DFT (r2SCAN) gives V12Ge3As in Pmmm a number of electrons in occupied 3d states per V atom of 4.0, a mean energy of the filled vanadium 3d states measured from the Fermi level of -1.46 eV, a number of electrons in occupied 4s states per Ge atom of 1.3, a mean energy of the filled germanium 4s states measured from the Fermi level of -9.60 eV, a number of electrons in occupied 4p states per Ge atom of 3.3 and a mean energy of the filled germanium 4p states measured from the Fermi level of -3.56 eV.

DFT (r2SCAN) gives La2Au2Zn3 in C2/m, No. 12 a number of electrons in occupied 3d states per Zn atom of 10 and a mean energy of the filled zinc 3d states measured from the Fermi level of -7.46 eV.

r²SCAN+rVV10 predicts that ScGeTe3 in P21/m has a number of electrons in occupied 3d states per Sc atom of 1.7, a mean energy of the filled scandium 3d states measured from the Fermi level of -1.88 eV, a number of electrons in occupied 4s states per Ge atom of 1.7, a mean energy of the filled germanium 4s states measured from the Fermi level of -7.59 eV, a number of electrons in occupied 4p states per Ge atom of 2.2 and a number of electrons in occupied 5s states per Te atom of 1.8.

DFT (r2SCAN) predicts that Nb4Mo2Sn3C3 in C2/c, No. 15 has a number of electrons in occupied 4d states per Nb atom of 4.2, a mean energy of the filled niobium 4d states measured from the Fermi level of -3.41 eV, a number of electrons in occupied 4d states per Mo atom of 5.2, a mean energy of the filled molybdenum 4d states measured from the Fermi level of -3.27 eV, a number of electrons in occupied 5s states per Sn atom of 1.4 and a mean energy of the filled tin 5s states measured from the Fermi level of -8.09 eV.

DFT (r2SCAN) gives Sc2HfAlN in P4/mmm a number of electrons in occupied 2p states per N atom of 4.2 and a mean energy of the filled nitrogen 2p states measured from the Fermi level of -5.00 eV.

r²SCAN+rVV10 predicts that CaSnSe3 in R-3 has a number of electrons in occupied 5s states per Sn atom of 1.2, a normalized first moment of the occupied Sn 5s projected density of states about the VBM of -7.38 eV, a number of electrons in occupied 5p states per Sn atom of 2.0, a number of electrons in occupied 4p states per Se atom of 4.8 and a normalized first moment of the occupied Se 4p projected density of states about the VBM of -1.61 eV.

DFT (r2SCAN) predicts that Zr6C2O3N in C2/m, No. 12 has a number of electrons in occupied 4d states per Zr atom of 2.7, a mean energy of the filled zirconium 4d states measured from the Fermi level of -4.05 eV, a number of electrons in occupied 2p states per C atom of 3.3, a mean energy of the filled carbon 2p states measured from the Fermi level of -4.15 eV, a number of electrons in occupied 2p states per O atom of 5.0 and a mean energy of the filled oxygen 2p states measured from the Fermi level of -6.90 eV.

DFT (r2SCAN) gives ScPt2In2 in Pmmn, No. 59 a number of electrons in occupied 3d states per Sc atom of 1.7, a mean energy of the filled scandium 3d states measured from the Fermi level of -2.64 eV, a number of electrons in occupied 5d states per Pt atom of 9.0, a mean energy of the filled platinum 5d states measured from the Fermi level of -3.48 eV, a number of electrons in occupied 5s states per In atom of 1.2 and a mean energy of the filled indium 5s states measured from the Fermi level of -5.95 eV.

DFT (r2SCAN) predicts that RbCdF3 in R-3c has a number of electrons in occupied 4p states per Rb atom of 6.0, a normalized first moment of the occupied Rb 4p projected density of states about the VBM of -8.05 eV, a number of electrons in occupied 4d states per Cd atom of 9.9, a normalized first moment of the occupied Cd 4d projected density of states about the VBM of -5.19 eV, a number of electrons in occupied 2p states per F atom of 5.8 and a normalized first moment of the occupied F 2p projected density of states about the VBM of -1.97 eV.

DFT (r2SCAN) predicts that HfMoAl in Imma, No. 74 has a number of electrons in occupied 5d states per Hf atom of 2.9, a mean energy of the filled hafnium 5d states measured from the Fermi level of -1.85 eV, a number of electrons in occupied 4d states per Mo atom of 5.4, a mean energy of the filled molybdenum 4d states measured from the Fermi level of -2.17 eV, a number of electrons in occupied 3p states per Al atom of 2.3 and a mean energy of the filled aluminum 3p states measured from the Fermi level of -3.07 eV.

DFT (r2SCAN) predicts that Ni5CuGe3 in P6_3/mcm, No. 193 has a number of electrons in occupied 4p states per Ge atom of 3.2 and a mean energy of the filled germanium 4p states measured from the Fermi level of -4.74 eV.

DFT (r2SCAN) gives Y3GaSi in Cmmm a number of electrons in occupied 3p states per Si atom of 3.1 and a mean energy of the filled silicon 3p states measured from the Fermi level of -2.57 eV.

DFT (r2SCAN) gives Y3RuGa3Sn2 in P-62m a number of electrons in occupied 4p states per Ga atom of 2.1, a mean energy of the filled gallium 4p states measured from the Fermi level of -3.15 eV, a number of electrons in occupied 5s states per Sn atom of 1.3, a mean energy of the filled tin 5s states measured from the Fermi level of -7.74 eV, a number of electrons in occupied 5p states per Sn atom of 3.0 and a mean energy of the filled tin 5p states measured from the Fermi level of -2.48 eV.

r²SCAN+rVV10 gives Pr(NO3)(OH)2 in P2_1, No. 4 a number of electrons in occupied 5d states per Pr atom of 1.1, a normalized first moment of the occupied Pr 5d projected density of states about the VBM of -2.42 eV, a number of electrons in occupied 2p states per N atom of 1.8, a normalized first moment of the occupied N 2p projected density of states about the VBM of -7.64 eV, a number of electrons in occupied 1s states per H atom of 0.3 and a normalized first moment of the occupied H 1s projected density of states about the VBM of -4.70 eV.

DFT (r2SCAN) gives Sc5Ga2Si in I4/mcm, No. 140 a number of electrons in occupied 3p states per Si atom of 3.5 and a mean energy of the filled silicon 3p states measured from the Fermi level of -2.45 eV.

DFT (r2SCAN) predicts that Zr2Pd2Cu2InGa in P-4m2 has a number of electrons in occupied 4d states per Zr atom of 3.1, a mean energy of the filled zirconium 4d states measured from the Fermi level of -2.47 eV, a number of electrons in occupied 4d states per Pd atom of 9.2, a mean energy of the filled palladium 4d states measured from the Fermi level of -3.65 eV, a number of electrons in occupied 3d states per Cu atom of 9.7 and a mean energy of the filled copper 3d states measured from the Fermi level of -3.22 eV.